monoclinic C₅H₁₀Cl₂O₂ (space group Cc)
functional: r2SCAN+rVV10
calculated min. direct gap: 5.95 eV

monoclinic MgNiSi₂O₆ (space group C2/c)
functional: HSE
calculated min. direct gap: 5.95 eV